Crystal & Case & Method & Remark & Result \\
\hline
Si vacancy near the SiO$_{2}$/Si(111) interface & site with 4 bonded Si neighbours, 4.7 Å into Si from interface 2 & HISS & one site in one model; one charge is only metastable; a nearby site is lower; a lower state of another sort isn't counted; includes a wider rearrangement of the stack; its rebonding leaves an atom further out short of a bond; not converged with the cell's size; the same calculation in HSE06 missed its lab check & ε(+2/+1) − E$_{VBM}$, Si -0.21 eV \\
initially bare cubic TaN(100), then modified (added O: 1.3 per nm²) & recoil ejection of O from the surface, individual trajectory of oxygen recoiling perpendicularly outward from the very top of the slab, initial kinetic energy 9.124 eV, 1 O–Ta bond to the surface, 0 K, 0.77 nm² cell & r²SCAN molecular dynamics & - & O kinetic energy perpendicular to the surface at 5.49 fs 6.01 eV; O kinetic energy perpendicular to the surface at 12.89 fs 2.88 eV; O kinetic energy perpendicular to the surface at 23.46 fs 1.51 eV; O kinetic energy perpendicular to the surface at 35.08 fs 0.97 eV; O kinetic energy perpendicular to the surface at 51.68 fs 0.64 eV \\
As-substituted Si$_{3}$Ge (P-4m2, 0.521% of Si atoms replaced, dopant density 1.9×10²⁰ cm⁻³) & ordered alloy, periodic neutral dopants, site beside 2 Si and 2 Ge, undoped r2SCAN lattice, site symmetry mm2, no SOC & TASK on r²SCAN geometries & the same calculation in HSE06 missed its lab check; another form is close in energy, and other methods may prefer it & c-axis electron conductivity mass of the pristine host under equivalent rigid-band n-type doping 0.290 mₑ; optical effective mass normal to c of the undoped host at the same electron density in the rigid-band approximation 0.611 mₑ \\
wurtzite AlN & complex formed by a N interstitial and a Hf-for-Al substitution, charge state +1, total spin 1/2, approximate point group C1 & DD-PBE0 on HSE06 geometries & - & total spin population on the Al atoms 0.07 electrons; total spin population on the Hf atoms -0.01 electrons; total spin population on the N atoms 0.94 electrons \\
zircon-type HfSiO$_{4}$ & Ta in an interstitial position & hybrid DFT (HSE06) & this charge state isn't settled & d$_{min}$(Ta–O), q = +5 1.79 angstrom; d$_{min}$(Ta–O), q = +4 1.95 angstrom; d$_{min}$(Ta–O), q = +3 2.01 angstrom; d$_{min}$(Ta–O), q = +2 2.08 angstrom; d$_{min}$(Ta–O), q = +1 2.13 angstrom; d$_{min}$(Ta–O), q = -1 2.09 angstrom \\
(111)-oriented aluminum with 3.6 × 10¹⁴ chlorine atoms/cm² added to its bare surface & recoil ejection of AlCl from the surface, kick along the outward normal to the group fragment of 1 Al and 1 Cl as a whole with ligands that it shared with its neighbours, which has 8 Al-Al and 1 Cl-Al bonds to the surface and whose Al lies 3.55 Å below the highest atom, 0.83 nm² cell at 0 K, one trajectory after a recoil of 4.001 eV & r²SCAN molecular dynamics & - & largest displacement in the slab (as the fragment of 1 Al and 1 Cl comes clear) 1.32 Å \\
4H-SiC(0001) surface with 1 ML OH (one per outermost Si atom) & ordered monolayer of the aminosilane C15H35NOSi (O-H* + R-SiMe2(NMe2) → O-SiMe2R* + HNMe2, R = 11-hydroxyundecyl), 1-molecule cell, 3.05 molecules/nm² & rev-vdW-DF2 & on the hexagonally stacked one of this polytype's two terraces & no. of gauche bonds in tails 0 per cell; mean number of surface anchoring bonds 1 per molecule; bond distance between the adsorbate Si and the surface O 1.68 angstrom \\
isolated Ge adatom on clean β-Mo$_{2}$N(001) & - & rev-vdW-DF2 & - & shortest adatom–Mo bond length at the global-minimum site 2.62 angstrom; elevation above the unadsorbed surface's outermost atom at the energetically lowest site 1.32 angstrom; Bader charge at the most stable site -0.34 e; magnitude of the Hirshfeld atomic spin population N↑ − N↓ of the adatom at the minimum-energy site 0.00 Bohr magnetons \\